Calculations on Ti<sub>3</sub>VO<sub>8</sub> [Immm] (-0.5% [010] uniaxial strain) with PBE yield a V/N of 10.5 Å³/atom.